First-principles data

Cs2CaSnO4 (P1) | DFT (r2SCAN) | cell volume per atom: 17.7 Å³ per atom
InGa$_3$Al$_4$N$_8$ (P3m1, #156) | hybrid DFT (HSE06) | cell volume per atom: 11.3 Å³ per atom